At the PET-OMat-S (machine-learned potential) level, a (010)-oriented surface of La$_2$NiAu$_2$ in C2/m, No. 12 (slab thickness = 4.0 Å) shows an E$_{surf}$ of 0.88 J m-2.

According to MEAM (force field), a (100)-oriented surface of Mn$_5$Co$_2$ in C2/c, No. 15 (slab thickness = 10.7 Å) has an E$_{surf}$ of 1.75 J m-2.

At the r²SCAN level, the (11-20) surface of CsCaSbCl6 in P312 (10.5 Å film) shows an E$_{surf}$ of 0.19 J m-2.

At the r2SCAN+SOC level, a (111)-oriented surface of Hf$_2$Ru$_6$C in Fm$\bar{3}$m, No. 225 (slab thickness = 18.3 Å) shows an E$_{surf}$ of 2.71 J m-2.

According to SevenNet-0 (machine-learned potential), the (110) surface of Ni4ZnAl3 in P4/mmm (6.1 Å film) has an E$_{surf}$ of 1.26 J m-2.

At the HISS+SOC level, a (100)-oriented surface of Li$_2$BaGeO$_4$ in I$\bar{4}$2m, No. 121 (slab thickness = 10.8 Å) (remark: doubtful: it includes the strain energy of another functional's geometry) shows an E$_{surf}$ of 0.83 J m-2.

At the r²SCAN level, a (110)-oriented surface of TaCo$_2$In in Fm$\bar{3}$m, No. 225 (slab thickness = 8.6 Å) shows an E$_{surf}$ of 2.22 J m-2.

According to MACE-MPA-0 (machine-learned potential), a (001)-oriented surface of Mg$_4$La$_3$ in I4/mmm, No. 139 (slab thickness = 16.5 Å) has an E$_{surf}$ of 0.67 J m-2.

At the vdW-DF3-opt2 level, a (110)-oriented surface of Ag$_7$Al$_3$ in Pmm2, No. 25 (slab thickness = 9.4 Å) (remark: doubtful: it includes the strain energy of another functional's geometry) shows an E$_{surf}$ of 0.94 J m-2.

According to DFT-LDA, a (001)-oriented surface of ZrTaO$_4$ in P2$_1$/c, No. 14 (slab thickness = 7.9 Å) (remark: doubtful: it includes the strain energy of another functional's geometry) has an E$_{surf}$ of 1.74 J m-2.

At the r²SCAN level, the (100) surface of FrNaH2 in P4/nmm (18.0 Å film) shows an E$_{surf}$ of 0.24 J m-2.

According to AM05, a (11$\bar{2}$0)-oriented surface of TiRu$_3$Al$_2$ in P$\bar{3}$m1, No. 164 (slab thickness = 8.5 Å) (remark: doubtful: it includes the strain energy of another functional's geometry) has an E$_{surf}$ of 2.70 J m-2.

According to WC, a (11$\bar{2}$0)-oriented surface of SrLaZn$_2$Si$_2$ in P$\bar{3}$m1, No. 164 (slab thickness = 4.2 Å) has an E$_{surf}$ of 1.34 J m-2.

According to SevenNet-0 (machine-learned potential), a (100)-oriented surface of ZrNbGa in I4/mmm, No. 139 (slab thickness = 7.6 Å) has an E$_{surf}$ of 1.85 J m-2.

At the HISS level, the (10-10) surface of Ba2SrAu6 in P6/mmm (7.1 Å film) (remark: doubtful: it includes the strain energy of another functional's geometry) shows an E$_{surf}$ of 0.69 J m-2.

According to r2SCAN+SOC, a (11$\bar{2}$0)-oriented surface of La$_3$BiS$_2$ in P$\bar{3}$m1, No. 164 (slab thickness = 8.6 Å) (remark: doubtful: it includes the strain energy of another functional's geometry) has an E$_{surf}$ of 0.94 J m-2.

According to MEAM (force field), a (100)-oriented surface of MnFe$_3$Co$_2$ in Cmmm, No. 65 (slab thickness = 7.9 Å) has an E$_{surf}$ of 2.23 J m-2.

At the PET-OMat-S (machine-learned potential) level, a (11$\bar{2}$0)-oriented surface of MgZn$_2$O$_3$ in P$\bar{3}$m1, No. 164 (slab thickness = 9.0 Å) shows an E$_{surf}$ of 1.58 J m-2.

At the vdW-DF3-opt1 level, a (001)-oriented surface of CuBiO$_3$ in P2$_1$/c, No. 14 (slab thickness = 16.7 Å) (remark: doubtful: it includes the strain energy of another functional's geometry) shows an E$_{surf}$ of 0.50 J m-2.

According to r²SCAN, a (110)-oriented surface of Al$_2$CS in I$\bar{4}$2d, No. 122 (slab thickness = 7.1 Å) has an E$_{surf}$ of 1.61 J m-2.

At the r2SCAN+SOC level, a (110)-oriented surface of Y$_2$ZnIn in P4/mmm, No. 123 (slab thickness = 10.1 Å) shows an E$_{surf}$ of 1.09 J m-2.

At the TM level, a (100)-oriented surface of Sc$_2$Zn in I4/mmm, No. 139 (slab thickness = 9.8 Å) (remark: doubtful: it includes the strain energy of another functional's geometry) shows an E$_{surf}$ of 1.63 J m-2.

According to GGA-PBEsol, a (100)-oriented surface of TiNb$_2$Ga$_2$ in P4/mbm, No. 127 (slab thickness = 13.6 Å) has an E$_{surf}$ of 2.70 J m-2.

At the SevenNet-0 (machine-learned potential) level, a (110)-oriented surface of Nb$_2$VMo in Fm$\bar{3}$m, No. 225 (slab thickness = 6.7 Å) shows an E$_{surf}$ of 2.67 J m-2.

According to r2SCAN+SOC, a (100)-oriented surface of AuSbS$_2$ in P$\bar{1}$, No. 2 (slab thickness = 10.7 Å) (remark: doubtful: it includes the strain energy of another functional's geometry) has an E$_{surf}$ of 0.21 J m-2.

At the DFT-LDA level, a (10$\bar{1}$0)-oriented surface of hcp Ba in P6$_3$/mmc, No. 194 (slab thickness = 3.8 Å) shows an E$_{surf}$ of 0.48 J m-2.

According to GGA-PBEsol, a (100)-oriented surface of CaMnSb$_2$ in P4/nmm, No. 129 (slab thickness = 10.7 Å) (remark: not the ground state) has an E$_{surf}$ of 0.82 J m-2.

At the GGA-PBEsol level, a (010)-oriented surface of La$_4$RuIr in Cmmm, No. 65 (slab thickness = 14.2 Å) shows an E$_{surf}$ of 0.76 J m-2.

At the HSE12 level, a (11$\bar{2}$0)-oriented surface of BaVRuO$_6$ in P312, No. 149 (slab thickness = 10.2 Å) (remark: not the ground state; doubtful: it includes the strain energy of another functional's geometry) shows an E$_{surf}$ of 0.26 J m-2.

According to HSE12s, the (110) surface of Y5RuAg4 in P4/mmm (9.9 Å film) (remark: doubtful: it includes the strain energy of another functional's geometry) has an E$_{surf}$ of 1.12 J m-2.

According to optB86b-vdW, the (11-20) surface of MgCu2Se2 in R-3m (3.9 Å film) (remark: doubtful: it includes the strain energy of another functional's geometry) has an E$_{surf}$ of 0.51 J m-2.

According to GGA-PBEsol, a (110)-oriented surface of CeSi$_2$ in I4$_1$/amd, No. 141 (slab thickness = 8.6 Å) has an E$_{surf}$ of 1.16 J m-2.